First-principles data

According to DFT-r2SCAN, AlAs2In3Sb2 in No. 160 (+1.2% equibiaxial strain in (0001)) has a lowest optical phonon at the zone centre (negative if imaginary) of 30.74 cm⁻¹. According to HSE12s+SOC, SrYAgTe3 in Cmcm (on the lattice of BaYAgTe3) has a calculated smallest direct gap of 1.510 eV. At the PET-OMat-S (machine-learned potential) level, Ti2RhN in R-3m (remark: without LO-TO splitting) shows a highest zone-center phonon frequency of 584 cm-1. According to DFT (LDA), cinnabar (HgS) (shear strain of +1.5% between the [0001] and [1-100] directions) has a lowest optical phonon at the zone centre (negative if imaginary) of 40.83 cm⁻¹.